Simulation summary

Within DFT (r2SCAN), Hf3NbN4 (C2/c) is found to have a DOS within ~0.4 eV of EF of 0.302 states/eV per atom.